Calculated properties

- Mg2CdZnS4 (I-42m), Ag substituting for Cd, 1 in 5: HSE06 calculated widest gap near the Fermi level 2.415 eV, calculated gap between filled and empty levels 0.681 eV, net spin moment of the cell 1 μB, largest spin moment on one atom 0.244 μB
- orthorhombic CsK2I2Br (Cmmm): r²SCAN formation energy -1.88 eV per atom
- Hf3TiO8 (P-43m): optB88-vdW calculated widest gap near the Fermi level 3.374 eV, calculated gap between filled and empty levels 3.374 eV
- tetragonal La4SnSe3 (I4/mmm), (1 0 0) slab, 15.4 Å film: r²SCAN density of states within about 0.2 eV of the Fermi level 0.462 states/eV per atom
- tetragonal Nb5Pt4Cu (P4/mmm), (1 1 0) slab, 5.9 Å film: SG4 (remark: doubtful) density of states within about 0.2 eV of the Fermi level 0.929 states/eV per atom
- SrBiO3 (C2/c), Pb substituting for Bi (site 2 of 2), 1 in 8: vdW-DF-cx (remark: doubtful: it includes the strain energy of another functional's geometry) substitution energy 0.67 eV
- orthorhombic PtPd2Al (Fmmm), Ni replacing Al (NiAl), 1 in 8: PET-OMat-S (machine-learned potential) substitution energy 3.01 eV
- tetragonal Mg2Pt5Cu (I4/mmm), neutral Cu on the Mg site (CuMg), 32-atom cell, from the pure elements: PET-OMAD-S (machine-learned potential) formation energy 1.76 eV
- tetragonal Pt8Al21 (I41/a): r2SCAN-L density of states within about 0.4 eV of the Fermi level 0.207 states/eV per atom
- rhombohedral ordered Cd0.75Zn0.25S0.25Te0.75 (R3m): r2SCAN+D3(BJ)-ATM+SOC electron effective mass 0.10 electron masses
- rhombohedral Sr2SbBr (R-3m), (11-20) slab, 4.7 Å film: PBEsol surface energy 0.51 J/m²
- triclinic LaYRu2Pb2Si2 (P-1): HSEsol volume 20.9 Å³ per atom
- hexagonal V4ZnGeC2 (P-6m2): PBEsol elastic constant C33 299.6 GPa, elastic constant C44 128.2 GPa, Poisson's ratio (Hill average) 0.240, longitudinal speed of sound in a polycrystal 7.221 km/s, transverse speed of sound in a polycrystal 4.225 km/s, elastic Debye temperature 616.2 K
- monoclinic CaMnF6 (C2/m), (1 0 0) slab, 11.7 Å film: PBEsol magnetic moment 0.38 μB per atom
- orthorhombic LaYAg2O2 (Imma): r²SCAN density of states within about 0.4 eV of the Fermi level 0.205 states/eV per atom, energy of mixing from LaAgO and YAgO in the P4/nmm structure 5.669 meV/atom
- Ta3Mo (Fm-3m), (110) surface, 4.6 Å film: vdW-DF3-opt2 density of states within about 0.2 eV of the Fermi level 1.417 states/eV per atom
- Li4SO (P4/mmm): r²SCAN (remark: doubtful: it includes the strain energy of another functional's geometry) energy of mixing from Li2S and Li2O in the Fm-3m structure 135.9 meV/atom
- tetragonal Pt9Cu2In (P4/mmm), neutral Cu on the Pt site (CuPt) (site 2 of 4), 24-atom cell: r²SCAN mean outward shift of the defect site's first shell of neighbours -0.022 Å, largest shift of a host atom 0.037 Å
- tetragonal Mg2Rh (I4/mcm): AM05 density of states within about 0.4 eV of the Fermi level 0.435 states/eV per atom
- BaPtAl2 (Cmcm): r²SCAN density of states within about 0.4 eV of the Fermi level 0.501 states/eV per atom
- tetragonal MgSc2Ni (P4/mmm), Zn replacing Mg (ZnMg), 1 in 8: GAM density of states within about 0.4 eV of the Fermi level 0.872 states/eV per atom
- tetragonal ScZrRuAg (P4mm): PBEsol (remark: without LO-TO splitting) highest zone-center phonon 252 cm⁻¹
- monoclinic Sr2RuCoO6 (C2/m), neutral vacant Ru site (VRu), 40-atom cell: r2SCAN+rVV10 density of states within about 0.4 eV of the Fermi level 0.293 states/eV per atom, spin polarisation near the Fermi level 60.52 %, net spin moment of the cell 20 μB, largest spin moment on one atom 2.238 μB
- trigonal ScGeSb3Te7 (P3m1): SCAN0 calculated widest gap near the Fermi level 1.217 eV, calculated gap between filled and empty levels 1.217 eV